Calculated properties

NbMoSe₄, 2D form, -0.8% in-plane biaxial strain
functional: LDA (VWN)
computed Eg: 0.00 eV